Simulation summary

* a-SiO₂ with an OH site density of 4.1 sites/nm², reaction [C2H3O2]* + WF6 → F* + [C2H3O2]WF5 at a full inhibitor layer of acetic acid (bound by AcOH + OH* → C2H3O2* + H2O; 3.4 per nm²), less one molecule per cell,, supercell area 1.45 nm², p_gas = 10 Pa: transition-state theory on r2SCAN+rVV10 (remark: not checked against measurements; an unconfirmed saddle; one patch of a glass that a learned potential made; the slab has a lower form; with estimated vibrations) log10 of the prefactor of the reaction from the adsorbed state in s⁻¹ (400 °C) 9.6, log10 of the rate constant of the reaction from the adsorbed state in s⁻¹ (400 °C) 5.3